Calculated properties

BaAu2HfTe4 (I222, no. 23) by DFT (PBEsol) → reciprocal of the direction-averaged inverse hole effective mass 0.324 mₑ
VNbO5 (P4/nmm, no. 129) by r²SCAN+rVV10 → reciprocal of the direction-averaged inverse hole effective mass 2.180 mₑ
PbAu2SiSe4 (I222, no. 23), at the lattice parameters of BaAu2SiSe4 by BLYP → reciprocal of the direction-averaged inverse hole effective mass 0.664 mₑ
PbCdZnSe3 (P3m1, no. 156) by r2SCAN meta-GGA → reciprocal of the direction-averaged inverse hole effective mass 0.640 mₑ
Cd3MgS2Te2 (Pmm2), -0.8% biaxial strain in the (100) plane by MS2 → reciprocal of the direction-averaged inverse hole effective mass 0.319 mₑ
AgAlSTe (I212121, no. 24) by WC → reciprocal of the direction-averaged inverse hole effective mass 0.475 mₑ
Ba2SrLu4O9 (R32, no. 155), pressure: 15 GPa by DFT (PBEsol) → reciprocal of the direction-averaged inverse hole effective mass 1.010 mₑ
cadmium metaborate (Cccm, no. 66) by SCAN (remark: doubtful) → reciprocal of the direction-averaged inverse hole effective mass 1.737 mₑ
SrPb2SnTe4 (P4/mmm, no. 123) by HLE17 → reciprocal of the direction-averaged inverse hole effective mass 0.293 mₑ
Pb2Mg2SSe3 (P4mm, no. 99) by DFT-LDA → reciprocal of the direction-averaged inverse hole effective mass 0.361 mₑ
Sr2AgAuO4 (C2/m) by MS-PBEl → reciprocal of the direction-averaged inverse hole effective mass 0.816 mₑ
Cd2SnSe3S (Cm, no. 8), under uniaxial strain of +3.6% in the [001] direction, other dimensions fixed by DFT (PBEsol) → reciprocal of the direction-averaged inverse hole effective mass 0.398 mₑ, strain energy per atom 5.483 meV per atom, uniaxial stress (+ tensile, − compressive) 1.877 GPa
ScAlCl6, free-standing 2D crystal, biaxial in-plane strain ε = +3% by DFT (PBEsol) (remark: doubtful) → reciprocal of the direction-averaged inverse hole effective mass 2.393 mₑ
C20H16Br2 (P-1), +1.6% biaxial strain in the (001) plane by r²SCAN+D3(BJ) (remark: doubtful) → reciprocal of the direction-averaged inverse hole effective mass 5.532 mₑ
Pb3Cd2Se5 (R-3m, no. 166) by DFT (PBEsol) (remark: doubtful: the gap is so narrow that the bands may be inverted) → reciprocal of the direction-averaged inverse hole effective mass 0.224 mₑ
Mg2SnTe4 (I-42m, no. 121) by r2SCAN meta-GGA → reciprocal of the direction-averaged inverse hole effective mass 0.481 mₑ, shear modulus (VRH average) 10.61 GPa, isotropic Young's modulus in the Voigt–Reuss–Hill (VRH) scheme 27.39 GPa, c11 30.28 GPa, c12 12.55 GPa
Al2Ga2SSe5 (Cm) by MS1 (remark: doubtful) → reciprocal of the direction-averaged inverse hole effective mass 0.473 mₑ
zirconium germanate (P4/nbm, no. 125), biaxially strained by +2% in the (001) plane by DFT (PBEsol) (remark: doubtful) → reciprocal of the direction-averaged inverse hole effective mass 1.011 mₑ
B6P5As (Cm) by mBJ → reciprocal of the direction-averaged inverse hole effective mass 0.322 mₑ
K2TeBr4I2 (C2/m, no. 12), biaxially strained by -1% in the (010) plane by DFT (PBEsol) → reciprocal of the direction-averaged inverse hole effective mass 0.938 mₑ, strain energy per atom 0.531 meV per atom, average in-plane stress (tensile positive) -0.215 GPa
Sc2In2AlN5 (R3m, no. 160) by TASK → reciprocal of the direction-averaged inverse hole effective mass 0.574 mₑ
Cs2BaPb2Te4 (C2/m, no. 12), applied [001]–[010] shear of +1.2% by DFT-LDA (remark: doubtful) → reciprocal of the direction-averaged inverse hole effective mass 0.905 mₑ
Cd2Pb4I11Br (Pm, no. 6) by DFT-LDA → reciprocal of the direction-averaged inverse hole effective mass 0.729 mₑ
C28H22O2S4 (P21/c), at 1 GPa by r²SCAN+rVV10 → reciprocal of the direction-averaged inverse hole effective mass 1.344 mₑ
SiGe (I-4, no. 82) by DFT (PBEsol) → reciprocal of the direction-averaged inverse hole effective mass 0.147 mₑ, shear modulus (VRH average) 55.85 GPa, isotropic Young's modulus in the Voigt–Reuss–Hill (VRH) scheme 136.5 GPa, c11 146.9 GPa, c12 44.52 GPa
Y3ScO6 (R3, no. 146), +0.8% uniaxial strain parallel to [0001] by HSE06 hybrid DFT (remark: doubtful) → reciprocal of the direction-averaged inverse hole effective mass 2.445 mₑ
K4ThO4 (C2/m) by HSE06 hybrid DFT (remark: doubtful) → reciprocal of the direction-averaged inverse hole effective mass 3.302 mₑ
LaLuSe3 (Pnma) by r2SCAN meta-GGA → reciprocal of the direction-averaged inverse hole effective mass 0.423 mₑ
NaAs3O4Br2 (Amm2, no. 38) by DFT-LDA → reciprocal of the direction-averaged inverse hole effective mass 1.150 mₑ
BZO (I4/mcm, no. 140), applied [100]–[001] shear of +4.5% by DFT (PBEsol) (remark: doubtful) → reciprocal of the direction-averaged inverse hole effective mass 3.042 mₑ
C4HN5 (P21/c, no. 14) by r²SCAN+D3(BJ) → reciprocal of the direction-averaged inverse hole effective mass 5.339 mₑ
SnBiSbTe4 (P21/m, no. 11) by rev-vdW-DF2 (remark: doubtful: the gap is so narrow that the bands may be inverted) → reciprocal of the direction-averaged inverse hole effective mass 0.071 mₑ